DFT results

V3Ni (space group Pm-3n), Mn substituting for Ni, 1 in 8 | r2SCAN | electronic DOS in a window of about ±0.4 eV centered on the Fermi energy: 1.151 states/eV per atom
orthorhombic CoNi3Si8 (space group Cmmm, No. 65), neutral native Si interstitial, 24-site supercell | LAK | electronic DOS in a window of about ±0.4 eV centered on the Fermi energy: 0.260 states/eV per atom
cubic F3PdTl (space group Pm-3m, No. 221), neutral native F interstitial, 40-site supercell | optB88-vdW | electronic DOS in a window of about ±0.4 eV centered on the Fermi energy: 0.289 states/eV per atom
tetragonal Hf2Ir2La (space group I4/mmm, No. 139), neutral antisite Hf on the La sublattice, 25-site supercell | HSE06 | electronic DOS in a window of about ±0.4 eV centered on the Fermi energy: 0.684 states/eV per atom
tetragonal AsNi5Si (space group P4/mmm, No. 123) | r2SCAN+rVV10 | electronic DOS in a window of about ±0.4 eV centered on the Fermi energy: 0.509 states/eV per atom
monoclinic C2GeSi11 (space group Cm, No. 8), neutral C monovacancy (site 1 of 2), 28-site supercell | PBEsol (remark: doubtful: a label or description may not fit the structure that was computed) | electronic DOS in a window of about ±0.4 eV centered on the Fermi energy: 0.167 states/eV per atom
orthorhombic GeSi2Sn (space group Pmm2, No. 25), neutral antisite Sn on the Si sublattice (site 2 of 4), 32-site supercell | r2SCAN | electronic DOS in a window of about ±0.4 eV centered on the Fermi energy: 0.075 states/eV per atom
monoclinic Mo5Nb5W2 (space group C2/m, No. 12), neutral Mo monovacancy (next to 2 Mo and 6 Nb), 36-site supercell | PBEsol | electronic DOS in a window of about ±0.4 eV centered on the Fermi energy: 0.689 states/eV per atom